Calculated properties

[MACE-MPA-0 (machine-learned potential)] orthorhombic Fe3O5 in Amm2, [010]–[100] shear strain: +3% (remark: doubtful): energy relative to the unstrained cell = 2.668 meV/atom, shear stress = 2.365 GPa
[PBE] zinc-blende GaSb in F-43m, -1.6% uniaxial strain parallel to [001]: energy relative to the unstrained cell = 1.216 meV/atom, uniaxial stress, positive in tension = -0.822 GPa
[MACE-MPA-0 (machine-learned potential)] ZrNiSi2 in Pmc21, +1.5% biaxial strain in the (100) plane, other dimensions held: energy relative to the unstrained cell = 7.415 meV/atom, mean in-plane stress, positive in tension = 5.102 GPa
[PBE] tetragonal Pb2HfNbO6 in P4/mmm, -1% uniaxial strain parallel to [001] (remark: doubtful: it includes the strain energy of another functional's geometry): energy relative to the unstrained cell = 4.066 meV/atom
[r2SCAN] beta-quartz SiO2, -0.5% uniaxial strain parallel to [11-20]: energy relative to the unstrained cell = 0.192 meV/atom, uniaxial stress, positive in tension = -0.668 GPa
[MACE-MPA-0+D3(BJ) (machine-learned potential)] HfZrS4, sheet, +3% biaxial strain in its plane: energy relative to the unstrained cell = 19.35 meV/atom, mean in-plane stress, positive in tension = 2.469 N/m
[GFN1-xTB (tight binding)] NiSi2 in Fm-3m, -1.5% uniaxial strain along [110]: energy relative to the unstrained cell = -1.783 meV/atom, uniaxial stress, positive in tension = 1.067 GPa
[PET-OMat-S (machine-learned potential)] Hf2ZrS4Se2, sheet, +0.8% uniaxial strain along a shortest lattice vector: energy relative to the unstrained cell = 0.526 meV/atom, uniaxial stress, positive in tension = 0.532 N/m
[PBE+D3(BJ)] monoclinic ZrSn3S8 in C2/m, +1% strain along [010], no Poisson relaxation: energy relative to the unstrained cell = 0.879 meV/atom, uniaxial stress, positive in tension = 1.300 GPa
[SevenNet-l3i5 (machine-learned potential)] monoclinic GeSi2O6 in C2, +1% biaxial strain parallel to (001): energy relative to the unstrained cell = 0.622 meV/atom, mean in-plane stress, positive in tension = 0.719 GPa
[PET-MAD-S 1.6 (machine-learned potential)] monoclinic Mg5HgSTe2Se3 in Cm, +2.4% biaxial strain parallel to (100): energy relative to the unstrained cell = 5.939 meV/atom, mean in-plane stress, positive in tension = 1.378 GPa
[PET-OMAD-S (machine-learned potential)] orthorhombic HgZnPI in Pmm2, +1% biaxial strain parallel to (001): energy relative to the unstrained cell = 1.253 meV/atom, mean in-plane stress, positive in tension = 0.706 GPa
[SevenNet-l3i5 (machine-learned potential)] MnBi2Te4, atomically thin sheet, +1.5% equibiaxial in-plane strain: energy relative to the unstrained cell = 1.902 meV/atom, mean in-plane stress, positive in tension = 0.868 N/m
[MACE-MPA-0 (machine-learned potential)] tetragonal BaSr2Ru3O9 in P4/mmm, -3% uniaxial strain parallel to [100]: energy relative to the unstrained cell = 5.058 meV/atom, uniaxial stress, positive in tension = -4.205 GPa
[PET-OMat-S (machine-learned potential)] Sr3Ti2HfO9 in P4/mmm, +2.25% biaxial strain in the (001) plane: energy relative to the unstrained cell = 13.66 meV/atom, mean in-plane stress, positive in tension = 7.140 GPa
[PBE+rVV10L] rock-salt PbSe in Fm-3m, +2% biaxial strain parallel to (001): energy relative to the unstrained cell = 9.040 meV/atom, mean in-plane stress, positive in tension = 2.383 GPa
[PBE+D3(BJ)] InTaAs2Cl2 in Pm, -1.6% biaxial strain in the (001) plane: energy relative to the unstrained cell = 2.635 meV/atom, mean in-plane stress, positive in tension = -0.981 GPa
[PBEsol] monoclinic In2Al3NP4 in Cm, +2% biaxial strain parallel to (010): energy relative to the unstrained cell = 8.704 meV/atom, mean in-plane stress, positive in tension = 3.515 GPa
[rev-vdW-DF2] α-SnS in Pnma, -1.5% biaxial strain in the (100) plane: energy relative to the unstrained cell = 3.309 meV/atom, mean in-plane stress, positive in tension = -1.420 GPa
[SevenNet-l3i5 (machine-learned potential)] Au10CdSn in C2, +1.5% biaxial strain in the (001) plane, other dimensions held: energy relative to the unstrained cell = 5.827 meV/atom, mean in-plane stress, positive in tension = 3.166 GPa
[r2SCAN+rVV10] Cs2PtI6 in Fm-3m, +2.4% biaxial strain in the (111) plane: energy relative to the unstrained cell = 3.819 meV/atom, mean in-plane stress, positive in tension = 0.602 GPa
[PBEsol] 2H-SiGe, +3% biaxial strain in (0001), no Poisson relaxation: energy relative to the unstrained cell = 22.92 meV/atom, mean in-plane stress, positive in tension = 5.414 GPa
[MACE-MPA-0 (machine-learned potential)] orthorhombic LaInO3 in Pnma, +0.75% uniaxial strain parallel to [010]: energy relative to the unstrained cell = 0.316 meV/atom, uniaxial stress, positive in tension = 0.928 GPa
[PET-OMat-S (machine-learned potential)] trigonal Hg2SSe in P3m1, -2.25% biaxial strain in (0001), no Poisson relaxation: energy relative to the unstrained cell = 9.573 meV/atom, mean in-plane stress, positive in tension = -2.484 GPa